DFT results

AgCl4Re (P-1) | r²SCAN+rVV10 | closest Re–Re contact distance 2.23 Å | shortest Re–Cl distance 2.32 Å | shortest Ag–Cl distance 2.67 Å
indium(I) sulfide (P31m) | r²SCAN+rVV10 | color coordinate L* 78 | CIE a* 1 | color parameter b* 1 | CIELAB chroma C* 1
AlPtSr (P213) | r2SCAN meta-GGA | main component V_zz of the EFG tensor at Sr 0.17 ×10²¹ V/m² | EFG asymmetry parameter η at the Sr site 0.00 | abs(C_Q) for Sr 1.23 MHz | maximum strontium nuclear quadrupole resonance (NQR) frequency 0.206 MHz | main component V_zz of the EFG tensor at Al 4.59 ×10²¹ V/m² | EFG asymmetry parameter η at the Al site 0.00
InTm2 (P63/mmc) | r2SCAN meta-GGA | energy width ΔE of the hyperbolic window 0.00 eV | interband ε_2 averaged over 800–2500 nm 25
CuInPt2 (I4/mmm) | r2SCAN meta-GGA | 11 component of the elastic stiffness tensor in Voigt notation 245 GPa | 12 component of the elastic stiffness tensor in Voigt notation 160 GPa | 13 component of the elastic stiffness tensor in Voigt notation 165 GPa | 33 component of the elastic stiffness tensor in Voigt notation 245 GPa | 44 component of the elastic stiffness tensor in Voigt notation 71.4 GPa | 66 component of the elastic stiffness tensor in Voigt notation 92.2 GPa
NaClO4·2H2O (P-1) | HSE06 hybrid DFT | theoretical electronic band gap 7.58 eV
Au5Si2Sr (Immm) | r2SCAN meta-GGA | resistivity × MFP, worst axis 18.2 ×10⁻¹⁶ Ω m²
InRh6Zr5 (Immm) | r2SCAN meta-GGA | color coordinate L* 72 | CIE a* 4 | color parameter b* 1 | CIELAB chroma C* 4
ordered Hf0.5Ti0.5Fe2 (F-43m) | r2SCAN meta-GGA | average atomic basin volume of hafnium from Bader analysis 14.3 Å^3 | average atomic basin volume of titanium from Bader analysis 11.1 Å^3 | average atomic basin volume of iron from Bader analysis 14.5 Å^3
As3Sc4 (I-43d) | r2SCAN meta-GGA | volume per atom 19.6 A^3/atom
Ca2MnTaO6 (P-1) | r²SCAN+U | electron effective mass m_n* (density of states) 4.0 m₀ | effective density of states in the conduction band at 300 K 2e+20 per cm³ | energy difference from the first conduction band to the next with the same spin 0.20 eV | m_h 6.4 m₀ | density of states effective mass of holes 8.4 m₀ | 300 K effective density of valence-band states N_V 6.1e+20 per cm³
B3Mn8Sn2 (Pmmn) | r2SCAN meta-GGA | B 2p electron count per atom (filled states) 2.8 | B 2p-band center vs. E_F (occupied states) -4.41 eV
Br6OsTl2 (I4/mmm) | r²SCAN+rVV10 | effective mass of conduction electrons within the a–b plane 4.7 m₀ | m_e*[001] 2.4 m₀
GaIrTi4 (C2/m) | r2SCAN meta-GGA | average atomic basin volume of titanium from Bader analysis 12.6 Å^3 | average atomic basin volume of iridium from Bader analysis 24.1 Å^3 | average atomic basin volume of gallium from Bader analysis 19.5 Å^3
CaPt3Si2 (C2/m) | r2SCAN meta-GGA | 11 component of the elastic stiffness tensor in Voigt notation 198 GPa | 12 component of the elastic stiffness tensor in Voigt notation 135 GPa | 13 component of the elastic stiffness tensor in Voigt notation 119 GPa | 22 component of the elastic stiffness tensor in Voigt notation 227 GPa | 23 component of the elastic stiffness tensor in Voigt notation 85.4 GPa | 33 component of the elastic stiffness tensor in Voigt notation 188 GPa
F2OSi (Pbcm) | r²SCAN with spin–orbit coupling | valence-band spin-splitting energy 0.00 meV | valence-band spin-splitting constant 0.00 eV Å | conduction band spin-splitting energy 0.00 meV | conduction-band spin-splitting coefficient α 0.00 eV Å
BiInNi6 (P4/mmm) | r2SCAN meta-GGA | net spin moment 0.04 μB per atom
Ti2Ni9Zn (P4/mmm) | r2SCAN meta-GGA | slope of ln(magnetic moment) vs. ln(volume) 1.29 | bulk modulus 206 GPa
KLa(SO4)2·H2O (P3221) | r²SCAN with spin–orbit coupling | valence-band spin-splitting energy 2 meV | conduction band spin-splitting energy 8 meV
Cs2I6InSc (Fm-3m) | r²SCAN+rVV10 shifted to the HSE06 gap | absorption coefficient at 589 nm from direct transitions 0.00 per μm | η_max of an ideal 0.5 μm thick solar cell (direct transitions only) 8.0 %
BiCl6LiNa2 (R3) | r²SCAN+rVV10 | average Bader charge of Na 0.88 e | average Bader charge of Li 0.92 e | average Bader charge of Bi 1.76 e | average Bader charge of Cl -0.74 e
FeSbSc4 (C2/c) | r2SCAN meta-GGA | resistivity × MFP, worst axis 67.0 ×10⁻¹⁶ Ω m² | spin polarisation of the current -31 %
ORh2Sc6 (P21/c) | r2SCAN meta-GGA | shortest Sc–O distance 2.19 Å | shortest Sc–Rh distance 2.60 Å
SrHfBr6 (C2/m) | r²SCAN+rVV10 | conduction-band mass along the layers 1.5 m₀ | electron effective mass m_n* (density of states) 2.2 m₀ | effective density of states in the conduction band at 300 K 8.3e+19 per cm³ | energy of the next conduction band above the lowest one 0.12 eV | m_h 4.0 m₀ | effective mass of holes within the layers 4.2 m₀
MoNaO6V (Cm) | HSE06 hybrid DFT | theoretical smallest direct gap 4.28 eV | theoretical E_g^SOC 4.22 eV
AgMoO6Ti (P1) | r2SCAN meta-GGA | splitting between the top valence band and the next same-spin band 0.36 eV
BaEr2O10Si3 (P21/m) | r2SCAN meta-GGA | Ba 5p electron count per atom (filled states) 5.9 | barycentre of the filled part of the Ba 5p band referenced to the valence band edge E_v -10.29 eV | Er 5d electron count per atom (filled states) 1.2 | barycentre of the filled part of the Er 5d band referenced to the valence band edge E_v -2.85 eV | Si 3p electron count per atom (filled states) 0.9 | barycentre of the filled part of the Si 3p band referenced to the valence band edge E_v -4.00 eV
In3SZr5 (P63/mcm) | r2SCAN meta-GGA | ΔE_f -0.77 eV per atom
BiF2Sr2 (I4/mmm) | r2SCAN meta-GGA | N_4d(E_F) of Sr in states/(eV·Sr atom) 0.067 | N_6s(E_F) of Bi in states/(eV·Bi atom) 0.013 | N_6p(E_F) of Bi in states/(eV·Bi atom) 0.52 | N_2p(E_F) of F in states/(eV·F atom) 0.002
Pd3Pt2 (I4/mmm) | r2SCAN meta-GGA | volume per atom 15.1 A^3/atom
YMgGaSn (Pmmm) | r2SCAN meta-GGA | reflectance at 450 nm 62 % | reflectance at 550 nm 64 % | reflectance at 633 nm 65 % | reflectance at 650 nm 65 %
In2Sn2Sr (P-3m1) | r2SCAN meta-GGA | main component V_zz of the EFG tensor at Sr 1.22 ×10²¹ V/m² | EFG asymmetry parameter η at the Sr site 0.00 | abs(C_Q) for Sr 9.03 MHz | maximum strontium nuclear quadrupole resonance (NQR) frequency 1.50 MHz | main component V_zz of the EFG tensor at In 3.08 ×10²¹ V/m² | EFG asymmetry parameter η at the In site 0.00